When Pd substituting for Ni in LaNiP [P63/mmc] (1 in 12) is calculated with DFT-r2SCAN, the density of states within about 0.4 eV of the Fermi energy is 0.498 states/eV per atom.

We ran DFT-HSE06 on the $\mathrm{Si_{Cu}}$[0] defect in ScRhCuSi$_2$ [I$\bar{4}$m2] (25-atom simulation cell) and found that its density of states within about 0.4 eV of the Fermi energy is 0.385 states/eV per atom.

When Si substituting for Ga in Co2Ga2Sn [P-3m1] (8.33% Si) is calculated with mBEEF, the density of states within about 0.4 eV of the Fermi energy is 0.655 states/eV per atom.

When the (0001) surface of WCuAl [P3$_1$12] (10.6 Å slab) is calculated with DFT-r2SCAN, the vacuum work function is 4.55 eV.

When the (100) surface of ordered InP$_{0.4}$As$_{0.6}$ [C2] (19.0 Å slab) is calculated with DFT-PBEsol, the electron affinity (EA) is 4.10 eV.

We ran DFT-PBEsol on the (010) surface of Pd2Cu3Ga8 [Cmmm] (12.3 Å film) (remark: doubtful) and found that its vacuum work function is 4.49 eV.

When the CsIrS2(11-20) surface [P63/mmc] (9.4-Å-thick slab) is calculated with DFT-r2SCAN, the ionization potential (IP) is 2.91 eV.

When a neutral Bi-on-Ca antisite in Ca2GaBi4 [I4/mmm] (28-atom cell) is calculated with DFT-PBEsol, the density of states within about 0.4 eV of the Fermi energy is 0.424 states/eV per atom.

We ran DFT-HSE06 on Sc3As2S [Immm] and found that its density of states within about 0.2 eV of the Fermi energy is 0.238 states/eV per atom.

When Zr2VSe6 [R-3] is calculated with HISS, the maximum atom-resolved spin moment is 1.215 μ_B.

When the $\mathrm{Cu_{Ge}}$[0] defect (site 3 of 3) in Ca$_2$AuCu$_3$Ge$_4$ [P$\bar{4}$m2] (30-atom supercell, elemental reference states) is calculated with DFT (LDA) (remark: doubtful: it includes the strain energy of another functional's geometry), the ΔE$_f$ is 1.44 eV.

When the $\mathrm{Ge_{Sn}}$ defect in Ag$_7$Sn [Fm$\bar{3}$m] (substitution level 1/4) is calculated with mBEEF (remark: doubtful: it includes the strain energy of another functional's geometry), the energy of substitution is 0.51 eV.

When CuSO4 [P21/m] is calculated with HISS (remark: not the ground state), the calculated band gap E$_g$ is 4.41 eV.

When the (10$\bar{1}$0) surface of SrIrZn$_2$ [R$\bar{3}$m] (9.9 Å slab) is calculated with DFT-HSE06, the vacuum work function is 3.40 eV.

We ran HISS on the (001) surface of TiPd4Ni3Ge4 [P-42m] (19.2 Å film) (remark: doubtful: it includes the strain energy of another functional's geometry) and found that its γ$_{surf}$ is 0.92 J/m².

We ran DFT-r2SCAN on the (110) surface of brannerite UTi$_2$O$_6$ (6.8 Å slab) and found that its maximum atom-resolved spin moment is 1.646 μ_B.

When Cd substituting for Mg in Ba2Mg3Zn [R-3m] (1 in 12) is calculated with DFT-r2SCAN, the energy of substitution is -0.44 eV.

We ran DFT-r2SCAN on the (110) surface of NbRhSb [F$\bar{4}$3m] (4.3 Å slab) and found that its calculated band gap E$_g$ is 0.21 eV.

We ran SevenNet-l3i5 (machine-learned potential) on the $\mathrm{V_{Sb}}$[0] defect (site 2 of 4) in ordered Sb$_2$Se$_{0.5}$Te$_{2.5}$ [Imm2] (30-atom supercell, elemental reference states) and found that its ΔE$_f$ is -0.75 eV.

When N substituting for O (4-fold site) in SrNi2As2O8 [R-3] (1 in 32) is calculated with DFT-PBEsol, the cell spin magnetic moment is 15 μ_B and the maximum atom-resolved spin moment is 1.561 μ_B.

We ran AM05 on Cu$_2$NbVO$_6$ [R3] (remark: doubtful: it includes the strain energy of another functional's geometry) and found that its mixing enthalpy with respect to R$\bar{3}$ CuVO$_3$ and R$\bar{3}$ CuNbO$_3$ is 3.369 meV atom⁻¹.

When a nanosheet of SnSi$_4$C$_3$Ge$_2$ [Imm2] (2-layer stack) is calculated with r2SCAN+rVV10 (remark: doubtful), the vacuum work function is 4.35 eV.

We ran DFT-PBEsol on Cu$_2$MgSnSTe$_3$ [Cm] and found that its calculated band gap E$_g$ is 0.18 eV.

We ran TASK on the (001) surface of Sc2InN3 [Cmcm] (9.1 Å film) and found that its electron affinity (EA) is 1.41 eV.